Computed values

Calculations on tetradymite-type Bi2Te2Se in R-3m, rhombohedral with GLLB-SC yield a calculated minimum direct gap minus fundamental gap from GLLB-SC of 0.00 eV.